Within WC, hexagonal Hf$_{6}$CoGa$_{2}$ in P-62m, No. 189 is found to have a density of states within about 0.4 eV of the Fermi level of 1.011 states/eV per atom.
A neutral In-on-La antisite defect (In$_\text{La}$) in tetragonal La$_{2}$IrIn$_{8}$ in P4/mmm, No. 123 (33-site supercell) was studied in SOGGA, where its density of states within about 0.4 eV of the Fermi level equals 0.439 states/eV per atom.
A Pb substitutional on Pd (Pb$_\text{Pd}$) in B2 PdCu in Pm-3m, No. 221 (1-in-16 replacement) was studied in r2SCAN meta-GGA (remark: doubtful), where its density of states within about 0.4 eV of the Fermi level equals 0.504 states/eV per atom.
Within HSE06 hybrid DFT, a Zr substitutional on Sc (Zr$_\text{Sc}$) in hexagonal scandium monotelluride in P6$_{3}$/mmc, No. 194 (1-in-16 replacement) (remark: doubtful) is found to have a density of states within about 0.4 eV of the Fermi level of 0.502 states/eV per atom.
Within HISS, B2 TiRu is found to have a density of states within about 0.4 eV of the Fermi level of 0.133 states/eV per atom.
trigonal HfTaSnSe$_{6}$ in P3m1, No. 156 was studied in BEEF-vdW, where its density of states within about 0.4 eV of the Fermi level equals 0.259 states/eV per atom.
monoclinic LaAg$_{5}$Zn$_{7}$ in C2, No. 5 was studied in DFT (PBEsol), where its density of states within about 0.4 eV of the Fermi level equals 0.463 states/eV per atom.
Within r2SCAN+SOC, tetragonal Ta$_{3}$W$_{4}$Mo in P4/mmm, No. 123 is found to have a density of states within about 0.4 eV of the Fermi level of 0.538 states/eV per atom.
Within DFT (PBEsol), a W substitutional on Mo (W$_\text{Mo}$) (next to 3 C and 3 N) in trigonal Ta$_{2}$Mo$_{2}$CN$_{3}$ in P3m1, No. 156 (12.5% W-doped) is found to have a density of states within about 0.4 eV of the Fermi level of 0.317 states/eV per atom.
A neutral Pt-on-Ni antisite (next to 4 Co and 8 Ni) in CoPtNi6 in P4/mmm (32-atom cell) was studied in SOGGA, where its density of states within about 0.4 eV of the Fermi level equals 1.401 states/eV per atom, its spin polarisation near the Fermi level equals -57.17 %, its net spin moment of the cell equals 23.19 μB and its largest spin moment on one atom equals 1.769 μB.
Within r2SCAN meta-GGA, an As substitutional on Ir (As$_\text{Ir}$) in hexagonal IrAl$_{3}$ in P6$_{3}$/mmc, No. 194 (5.56% As-doped) is found to have a density of states within about 0.4 eV of the Fermi level of 0.187 states/eV per atom.
Within DFT (PBEsol), tetragonal ordered Ca$_{4}$Sb$_{2.5}$P$_{0.5}$ in I-4, No. 82 is found to have a density of states within about 0.4 eV of the Fermi level of 0.552 states/eV per atom.
Within DFT (PBEsol), an O substitutional on N (O$_\text{N}$) in orthorhombic Zr$_{3}$SnN in Cmcm, No. 63 (1-in-6 replacement) is found to have a density of states within about 0.4 eV of the Fermi level of 0.517 states/eV per atom.
Within vdW-DF3-opt1, monoclinic ordered ZrTaSe$_{3.5}$S$_{0.5}$ in Pm, No. 6 (closely spaced impurity pair) is found to have a density of states within about 0.4 eV of the Fermi level of 0.396 states/eV per atom.
Within DFT (PBEsol), cubic La$_{4}$Rh$_{3}$ in I-43d, No. 220 (remark: doubtful: the average over energy may be far from the value at the Fermi level itself, and can even change the other way) is found to have a density of states within about 0.4 eV of the Fermi level of 0.564 states/eV per atom.
A neutral vacancy on the Pt sublattice (V$_\text{Pt}$) in cubic Fe$_{3}$Pt in Pm-3n, No. 223 (32-site supercell) was studied in TASK, where its density of states within about 0.4 eV of the Fermi level equals 0.586 states/eV per atom, its spin polarisation near the Fermi level equals -56.95 %, its net spin moment of the cell equals 76.06 μB and its largest spin moment on one atom equals 3.138 μB.